First-principles data

cleavage of the POBr2–Br bond in gas-phase POBr3 was studied in CCSD(T)//ωB97X-D3(BJ) (remark: not checked against measurements), where its bond cleavage energy at 0 K equals 2.79 eV. Within detailed balance with unit sticking on optB88-vdW//rev-vdW-DF2, CH3NHCHCH2 adsorbed on the Ni(111) surface (remark: the same calculation in rev-vdW-DF2 missed its lab check on binding energies) is found to have a base-10 logarithm of the desorption rate constant in s⁻¹ at 200 °C of 2.5, a base-10 logarithm of the desorption rate constant in s⁻¹ at 300 °C of 5.2 and a base-10 logarithm of the desorption rate constant in s⁻¹ at 400 °C of 7.0. Within LAK on r²SCAN geometries, an O atom (neighbours Ga at 1.84 Å (which has 3 O), Zn at 2.15 Å (4 O), In at 2.40 Å (6 O), In at 2.44 Å (6 O); 2.35 Å from the defect) at an O vacancy (charge +1; the missing O was bonded to 1 In and 3 Ga; nearest metals Ga at 1.6 Å, Ga at 1.8 Å, Ga at 2.3 Å, In at 2.4 Å and Ga at 3.2 Å) in amorphous In-Ga-Zn-O (In:Ga:Zn = 1:3:2) (remark: a learned potential made the glass; this form is never the stable one in HSE06) is found to have a l = 0 component of the spin population in the atom's PAW augmentation sphere of 0.006 electrons and an atomic p spin population (PAW sphere) of 0.085 electrons. the gas-phase reaction W(NtBu)2H(NMe2) → W(NtBu)2 + HNMe2 was studied in transition-state theory on PBE0-D3(BJ) (remark: not checked against measurements; the saddle lies below the separated products), where its decadic logarithm of k∞ in s⁻¹ at a temperature of 200 °C equals -18.0, its decadic logarithm of k∞ in s⁻¹ at a temperature of 300 °C equals -11.6 and its decadic logarithm of k∞ in s⁻¹ at a temperature of 400 °C equals -7.2. a short-circuited Pt(110)/Hf0.5Zr0.5O2(001)/Pt(110) capacitor with a polar Pca2_1 film (8 cation planes thick, ordered alloy, fcc Pt strained to fit the film, abrupt single-domain model, polarization counted from cubic fluorite, polarized from bottom to top, with one O vacancy in the outermost layer at the top interface, one per 79 Å², neutral cell, planes counted from the interface that the polarization points away from) was studied in r²SCAN+rVV10 (remark: not checked against measurements; the electrode is strained by up to 5.7%; an electrode reconstructed), where its change in band position relative to the Fermi level in cation plane 1 on introducing the defect equals -0.02 eV, its change in band position relative to the Fermi level in cation plane 2 on introducing the defect equals -0.04 eV, its change in band position relative to the Fermi level in cation plane 3 on introducing the defect equals -0.05 eV, its change in band position relative to the Fermi level in cation plane 4 on introducing the defect equals -0.07 eV, its change in band position relative to the Fermi level in cation plane 5 on introducing the defect equals -0.09 eV and its change in band position relative to the Fermi level in cation plane 6 on introducing the defect equals -0.12 eV. Within DFT (r2SCAN), an O atom (bonded to 1 In, 1 Ga and 2 Zn; 3.69 Å from the defect) at an O vacancy (charge +2; the missing O was bonded to 2 In and 2 Zn; nearest metals In at 2.0 Å, Zn at 2.3 Å, Zn at 2.3 Å, In at 3.0 Å and Zn at 3.4 Å) in amorphous In-Ga-Zn-O (In:Ga:Zn = 3:1:1) (remark: not checked against measurements; a learned potential made the glass; includes a lasting rearrangement of the glass; without the cell's charged background, about 0.2 eV higher per unit of positive charge; with the core hole its sign may differ) is found to have an initial-state O 1s binding energy relative to the average for oxygen in the defect-free film of -0.17 eV and an O 1s BE shift (initial state only, same atom, defective minus pristine) of 0.05 eV. Within DFT (r2SCAN), Cr_Al at the (110) APB in NiAl [Pm-3m, #221] (shift vector 1/2[1-11], laterally offset from the ideal fault structure) is found to have a Bader charge of Cr at the site nearest the fault plane of 0.57 e, a distance between chromium and its closest atom, for Cr on the site nearest the fault plane of 2.51 Å, a Bader charge of Cr far from the fault of 0.68 e, a d_NN(Cr) far from the fault of 2.524 Å and a defect relaxation volume away from the fault, in the bulk-like region of 1.5 Å3. Within DFT (r2SCAN), a Si dangling bond (backed by two Ge and one O) near the interface of HfO2/SiO2 on Si0.75Ge0.25(001) strained to Si (0.4 Å into the Si0.75Ge0.25 from interface 4, the lower (001) face of Si0.75Ge0.25 against SiO2, total charge +1, reaction: Si-H + H on an anion → bare Si + H2) (remark: one path at one site in one model; the same calculation in HSE06 missed its lab check) is found to have a reverse barrier of 0.61 eV.